Simulation summary

rMS-RPBEl predicts that a film with its surfaces parallel to the (10-10) planes of InLaPdPt (about 8 Å thick) has a work function of 3.25 eV.
PBEsol predicts that a (100) slab of tetragonal CSb2Sc2Y2 (I4/mmm) (8.9 Å film) has a computed band gap of 0.00 eV.
r²SCAN gives Ti substituting for Pt in L10 NiPt (P4/mmm) (1 in 16) a unit-cell parameter a of 2.701 angstrom, a c-axis length of 3.592 angstrom, a mean dopant–neighbour distance over the 12 closest atoms of 2.625 angstrom and a ΔV/V (per-atom volumes) of -0.118 %.
r²SCAN predicts that Si_Sb in hexagonal CuHf5Sb3 (P6_3/mcm) (1 in 12) has a substitution energy of -0.19 eV.
BLYP gives Sr2HfAlO6 (Fm-3m) a DOS within ~0.4 eV of E_F of 0.505 states/eV per atom.
PBEsol predicts that neutral Vac_Ti (11-fold site) in tetragonal GaSi2Ti5 (I4/mcm) (32-atom cell, from the pure elements) has a ΔE_f of 2.97 eV.
PBEsol+SOC gives a (10-10) slab of hexagonal AlFe3Sc2 (P6_3/mmc) (4.3 Å film) a work function of 3.30 eV.
r²SCAN predicts that cubic AlCoMn2 (F-43m) (remark: doubtful: the run may have ended in a false, metastable or unconverged electronic or spin state) has a max. atomic spin moment m_s of 3.664 Bohr magnetons.
PBEsol gives rhombohedral AuBiSn2 (R-3m) a volume per atom of 26.2 Å³ per atom.
PET-OMat-S (machine-learned potential) gives monoclinic Fe2Pd5 (C2/c) a lowest optical-branch frequency at the BZ center (negative for an imaginary mode) of 76.62 cm^-1.
r²SCAN predicts that Hf_Ti in hexagonal Co3SiTi2 (P6_3/mmc) (1 in 12) has a unit-cell parameter a of 4.801 angstrom, a c-axis length of 7.313 angstrom, a mean dopant–neighbour distance over the 16 closest atoms of 2.812 angstrom and a ΔV/V (per-atom volumes) of 0.949 %.
M05 gives neutral Vac_Mg (site 2 of 2) in monoclinic Mg3N8Si3Y2 (Pm) (32-atom cell) (remark: doubtful) a computed widest band gap in the vicinity of the Fermi level of 2.099 eV.